Computed values

| Compound | Symmetry | System | Functional | Remark | E_vac − E_VBM [eV] |
|---|---|---|---|---|---|
| rutile germanium dioxide(100) surface | - | 6.7 Å film | DFT-PBE | - | 8.44 |
| WMoS4 | Pmmn | sheet, 1 layer | DFT (LDA) | - | 6.05 |
| AlIn2Cu3O6(100) surface | C2/m, #12 | 7.1 Å film | DFT-PBE | - | 5.59 |
| ordered Sb2S1.5Te1.5 | Cm, #8 | 2D form, 1 layer | PBE+D3(BJ) | - | 5.07 |
| SnPbO2 | P4mm, #99 | 2D form, 1 layer | DFT-r2SCAN | doubtful | 5.99 |
| barium orthostannate | - | film with its surfaces parallel to the (001) planes, about 13 Å thick, with Pb for the outermost Ba | HSE06@PBE | - | 6.19 |
| orthorhombic silver sulfate(001) surface | Fddd, #70 | 15.3 Å film | HSE06@PBE | - | 7.43 |
| ZnMg2O3(10-10) surface | P-3m1, #164 | 7.8 Å film | DFT-PBEsol | - | 4.06 |
| Bi3Sb3Se5S4 | - | 2D form | PBE+D3(BJ) | - | 5.66 |
| AlNaK2As2(010) surface | Ibam, #72 | 7.6 Å film | HSE06@PBE | - | 2.34 |
| In2CS(11-20) surface | R3m, #160 | 3.8 Å film | DFT-PBE | - | 5.19 |
| SnPtS2Se2 | Pm | sheet, 1 layer | DFT-HSE06 | doubtful | 6.46 |
| AlGaInP3(010) surface | Imm2, #44 | 4.0 Å film | DFT-PBE | - | 5.51 |
| 2H-WTe2 | P63/mmc | sheet, 2 layers | DFT-r2SCAN | - | 4.75 |
| ordered Cd0.5Hg0.5S0.5Te0.5(11-20) surface | R3m, #160 | 4.4 Å film | DFT-PBEsol | - | 5.45 |
| K4BePAs | R3m | (11-20) surface, 11.3 Å film | DFT-PBE | - | 2.67 |
| IGZO(11-20) surface | R3m, #160 | 8.2 Å film | vdW-DF-cx | - | 6.11 |
| chalcopyrite MgSnAs2 | I-42d | (110) surface, 6.5 Å film | HSE06@PBE | - | 5.51 |
| SrTe | - | (001) film, about 13 Å thick, with Ca for the outermost Sr | HSE06@PBE | - | 5.34 |
| HfSn3S6Se2 | - | sheet | DFT-HSE06 | - | 6.85 |
| SnGeS2 | Cm | (010) surface, 3.9 Å film | WC | - | 4.74 |
| CdZnO2 | R3m | (11-20) surface, 5.1 Å film | PBE+D3(BJ) | - | 5.68 |
| gallium phosphate(100) surface | I-4, #82 | 4.9 Å film | DFT-PBEsol | - | 8.23 |
| SnGeSi4(010) surface | Imm2, #44 | 8.0 Å film, hydrogen-capped | DFT (LDA) | - | 4.44 |